{"formula": "L12 TiPd3", "sg": "Pm-3m", "xc": "HISS", "density of states within about 0.4 eV of the Fermi energy [states/eV per atom]": 0.492}
{"formula": "TiGeO4", "sg": "Cmmm", "case": "at 15 GPa", "xc": "rigid-ion Morse (force field)", "volume per atom [Å³ per atom]": 9.4}
{"formula": "orthorhombic SrO2", "sg": "Cmcm, no. 63", "case": "ε = +2.25% along [001], all other strain components zero", "xc": "DFT (LDA)", "calculated lowest direct bandgap [eV]": 2.709}
{"formula": "tetragonal Ir4PdAuZn6", "sg": "I4/mmm, no. 139", "case": "-1% strain applied along the [001] axis", "xc": "DFT-PBEsol", "remark": "without LO-TO splitting", "highest-frequency Γ mode without LO–TO splitting [cm^-1]": 240}